DFT results

PET-OMat-S (machine-learned potential) predicts that Hf2Zr2C3N (R-3m) (+2.4% biaxial strain in the (0001) plane) has a volume of 13 Å³/atom.